{"compound": "CoAlGe", "space_group": "P4/nmm, no. 129", "method": "PET-OMat-S (machine-learned potential)", "E_f [eV per atom]": -0.3}
{"compound": "Pb₃SnS₂Te₂", "space_group": "Cm, no. 8", "method": "TM", "remark": "doubtful: it includes the strain energy of another functional's geometry", "E_f [eV per atom]": -0.4}
{"compound": "LaRhBN", "space_group": "P4/nmm, no. 129", "method": "vdW-DF-cx", "E_f [eV per atom]": -1.3}
{"compound": "Pd₂CuNiIn₄Bi₂", "space_group": "P3m1, no. 156", "system": "1 + 1 superlattice", "method": "DFT (r2SCAN)", "atomic volume [Å3/atom]": 21}
{"compound": "Mg₂Ag₂AsP", "space_group": "P4/nmm, no. 129", "system": "4 + 4 superlattice", "method": "hybrid DFT (HSE06)", "atomic volume [Å3/atom]": 18}
{"compound": "Co2InS2", "space_group": "I4/mmm", "method": "SevenNet-0 (machine-learned potential)", "bulk modulus B [GPa]": 44}
{"compound": "Ag4PtAu", "space_group": "P-3m1", "system": "2 + 2 superlattice", "method": "DFT (LDA)", "near-Fermi-level density of states (DOS, window half-width ≈ 0.4 eV) [states/eV per atom]": 0.326}
{"compound": "tetragonal barium titanate", "space_group": "P4mm, no. 99", "method": "MS2", "remark": "doubtful", "strong optical absorption onset E_onset at 10 μm⁻¹ [eV]": 2.854, "reflectance (589 nm) [%]": 21.87, "index of refraction at 589 nm": 2.757, "extinction coefficient κ (λ = 589 nm)": 0.003, "index of refraction at 193 nm": 2.048, "extinction coefficient κ (λ = 193 nm)": 0.661, "lab value": "refractive index 2.4 (perovskite)"}
{"compound": "Li₂MnBr₄", "space_group": "Cmmm, no. 65", "method": "EV93", "largest on-site spin moment [μ_B]": 4.447, "magnetocrystalline anisotropy energy (positive for an easy axis) [meV atom⁻¹]": -0.006, "magnetocrystalline anisotropy constant K (K > 0 for an easy axis) [MJ/m³]": -0.045, "orbital magnetic moment of the most magnetic element [μ_B]": 0.008}
{"compound": "MgGeAs2", "space_group": "I-42d", "method": "DFT (r2SCAN)", "E_f [eV per atom]": -0.4}
{"compound": "LaAg2AlIn", "space_group": "P4/mmm", "system": "2 + 2 superlattice", "method": "DFT (r2SCAN)", "atomic volume [Å3/atom]": 23}
{"compound": "Zr2SnPt", "space_group": "C2/m", "system": "4 + 4 superlattice", "method": "DFT (r2SCAN)", "near-Fermi-level density of states (DOS, window half-width ≈ 0.4 eV) [states/eV per atom]": 0.604}
{"compound": "Sr₂MgZnN", "space_group": "P4/mmm, no. 123", "method": "EV93", "near-Fermi-level density of states (DOS, window half-width ≈ 0.4 eV) [states/eV per atom]": 0.689}
{"compound": "Hf₄Pd", "space_group": "I4/mmm, no. 139", "method": "DFT (r2SCAN)", "E_f [eV per atom]": -0.3}
{"compound": "ordered Cr₄In₀.₅Ga₀.₅", "space_group": "P4/m, no. 83", "system": "1 + 1 superlattice", "method": "DFT (r2SCAN)", "remark": "not the ground state; doubtful", "E_f [eV per atom]": 0.3}
{"compound": "Ti₂Cu₃", "space_group": "P4/nmm, no. 129", "method": "DFT-PBEsol", "near-Fermi-level density of states (DOS, window half-width ≈ 0.4 eV) [states/eV per atom]": 0.559, "DOS spin polarization near EF [%]": 2.58, "largest on-site spin moment [μ_B]": 0.197}
{"compound": "B1 zirconium carbide", "method": "PET-MAD-S 1.6 (machine-learned potential)", "bulk modulus B [GPa]": 210, "lab value": "bulk modulus 223.1 GPa"}
{"compound": "antiperovskite Sc3InC", "space_group": "Pm-3m", "method": "MACE-MPA-0 (machine-learned potential)", "atomic volume [Å3/atom]": 19}
{"compound": "Po₃Bi₂", "system": "2D sheet, two layers, turned 180°, Po over Po", "method": "rev-vdW-DF2", "interlayer binding energy of the bilayer [J m⁻²]": 0.211}
{"compound": "Cr2FeGa", "space_group": "Immm", "method": "SevenNet-0 (machine-learned potential)", "atomic volume [Å3/atom]": 12}
{"compound": "Zr₄CoRh", "space_group": "P4/mmm, no. 123", "system": "1 + 1 superlattice", "method": "DFT-PBEsol", "E_f [eV per atom]": -0.4}
{"compound": "MnMoIr6", "space_group": "P-6m2", "system": "1 + 1 superlattice", "method": "DFT (r2SCAN)", "atomic volume [Å3/atom]": 14}
{"compound": "TiCu₂", "space_group": "P6/mmm, no. 191", "method": "DFT (r2SCAN)", "near-Fermi-level density of states (DOS, window half-width ≈ 0.4 eV) [states/eV per atom]": 0.678}
{"compound": "LaAgO3", "space_group": "Ama2", "method": "rSCAN", "strong optical absorption onset E_onset at 10 μm⁻¹ [eV]": 1.962, "reflectance (589 nm) [%]": 31.97, "index of refraction at 589 nm": 3.380, "extinction coefficient κ (λ = 589 nm)": 0.829, "index of refraction at 193 nm": 2.074, "extinction coefficient κ (λ = 193 nm)": 0.805}